orthorhombic Zr2Zn3 [Fdd2, No. 43] by HSE12s → calculated band gap 0.0 eV
monoclinic Pb5CdS6(010) surface [C2/m, No. 12], film thickness 6.2 Å by HSE06 → calculated band gap 0.2 eV
AgAl8 [I4/mmm], (100) surface, 12.8 Å film by r2SCAN+SOC → calculated band gap 0.0 eV
hexagonal CaCuAs(11-20) surface [P-6m2, No. 187], film thickness 4.1 Å by r2SCAN+rVV10 → calculated band gap 0.3 eV
cubic AgCo4MnTe8 [F-43m, No. 216] by sX-LDA → calculated band gap 0.0 eV
YPSe4 [P-1], sheet, 2 layers by HISS → calculated band gap 2.5 eV
orthorhombic strontium diiodide(010) surface [Pbca, No. 61], film thickness 15.2 Å by HISS → calculated band gap 5.0 eV
orthorhombic CaIrGa4(001) surface [Pmma, No. 51], film thickness 6.9 Å by r2SCAN+SOC → calculated band gap 0.0 eV
AgCu2, (11-20)-oriented slab, ≈8-Å-thick layer, film plane {211} in the underlying cubic frame, outermost Ag exchanged for Rh by PBEsol → calculated band gap 0.0 eV
MnWIr6 [P-6m2] by LDA (remark: not the ground state) → calculated band gap 0.0 eV
rhombohedral InBiSe2(11-20) surface [R3m, No. 160], film thickness 6.3 Å by HSEsol → calculated band gap 1.1 eV
orthorhombic Fe3CoPtNi3 [Pmm2, No. 25] by r2SCAN → calculated band gap 0.0 eV
cubic NbFe2In [Fm-3m, No. 225] by HISS (remark: doubtful: a missing or small moment may come from starting with too little spin, or none) → calculated band gap 1.8 eV
cubic Sc2Rh6B(111) surface [Fm-3m, No. 225], film thickness 9.1 Å by r2SCAN → calculated band gap 0.0 eV
monoclinic diindium trioxide [C2/m, No. 12] by LDA → calculated band gap 0.5 eV; vs observed: In2O3 (cubic, Ia-3): band gap 2.6 eV (indirect, forbidden)
SrCaMg2Co2Ga4 [P4/mmm] by HSE06 → calculated band gap 0.0 eV
monoclinic Y2Ag2ZrTiS8 [C2/m, No. 12] by r2SCAN → calculated band gap 0.5 eV
orthorhombic FePt2Mn [Cmmm, No. 65] by HSE12s → calculated band gap 0.0 eV
tetragonal PrTiGe(100) surface [P4/nmm, No. 129], film thickness 4.0 Å by PBEsol+SOC → calculated band gap 0.0 eV
monoclinic TiTlSn [P2_1/m, No. 11] by r2SCAN → calculated band gap 0.0 eV
monoclinic Ba2SiSe3S [P2_1, No. 4] by TASK → calculated band gap 4.1 eV
tetragonal Ta3W [P4/mmm, No. 123] by PBEsol → calculated band gap 0.0 eV
rhombohedral Cr3N2(0001) surface [R-3c, No. 167], film thickness 4.7 Å by PBEsol+DMFT → calculated band gap 0.0 eV
orthorhombic IrGeP [Pmn2_1, No. 31] by HISS → calculated band gap 0.7 eV